First-principles data

LiCa3MgB3N6 (space group R-3m, rhombohedral); r2SCAN (remark: doubtful: the cell and its end members may not have kept one structure); energy of mixing from LiCa4B3N6 and LiMg4B3N6 in the Im-3m structure: -5.271 meV/atom
LiLaIn3Ga3 (space group P-4m2, tetragonal); PBEsol; density: 6.763 g/cm³; mean distance to the nearest neighbour: 3.047 Å; mean distance from In to its 12 nearest neighbours: 3.101 Å; mean distance from Ga to its 12 nearest neighbours: 3.141 Å
LiCuTi4S8 (space group F-43m); AM05; highest zone-centre vibration of the computed cell: 458.9 cm⁻¹; energy of mixing from LiTi2S4 and CuTi2S4 in the Fd-3m structure: 3.457 meV/atom
Al2O3 (space group R3m, rhombohedral), Ge substitutional on Al (Ge_{Al}) (5-fold site), substitution level 1/14; PBE; substitution energy: 6.43 eV
ordered Ge0.3Si0.7 (space group Cm, monoclinic), Ga substitutional on Si (Ga_{Si}) (site 6 of 7), substitution level 1/21; LDA (remark: doubtful); substitution energy: 0.47 eV
In2AlAs3 (space group Imm2, orthorhombic), (100) surface plane, 4.2 Å thick film; PBE+D3(BJ); ionization potential: 5.23 eV
Mg2SnZn3S3Se3 (space group P31m, trigonal); HSE06 (remark: doubtful: the step to a band edge, which was taken from another method's bands, may not hold here); calculated widest gap near the Fermi level: 1.732 eV; calculated gap between filled and empty levels: 1.732 eV
ordered Sc0.8In0.2N (space group I4/mmm, tetragonal), (110) surface plane, 6.8 Å thick film; PBEsol; ionization potential: 3.86 eV
NbSiAs (space group P4/nmm, tetragonal), vanadium substitutional on Nb, substitution level 1/8; PBEsol; density of states within about 0.4 eV of the Fermi level: 0.251 states/eV per atom
Mg3Al2Si3N8 (space group Pm); r2SCAN (remark: doubtful: it includes the strain energy of another functional's geometry); energy of formation: -1.33 eV per atom
PtNiSi2 (space group Pmn2_1, orthorhombic), Co substitutional on Ni (Co_{Ni}), substitution level 1/8; r2SCAN; density of states within about 0.4 eV of the Fermi level: 0.244 states/eV per atom
SnGe4STe4 (space group R3m), (11-20) surface, 4.2 Å film; PET-OMat-S (machine-learned potential); surface energy: 0.17 J/m²